Computed values

trigonal SrBiSbO₆ (P312), at 5 GPa | PBEsol | atomic volume 14.4 Å³/atom
monoclinic LaYSc₈Ga₂N₁₂ (C2/m) | PET-OMat-S (machine-learned potential) | E_f -1.43 eV/atom
monoclinic CrAlB₃ (Cm), ε_biax = -3% in the (001) plane | PBEsol (remark: doubtful) | density of electronic states g(E) within roughly 0.2 eV on either side of the Fermi level 0.178 states/eV per atom | E_strain 29.12 meV atom⁻¹
monoclinic ordered Mg₀.₃₇₅Zn₀.₆₂₅S₀.₁₂₅Se₀.₈₇₅ (Pm), +3% biaxial strain in (010), no Poisson relaxation | PBE | computed band gap 1.28 eV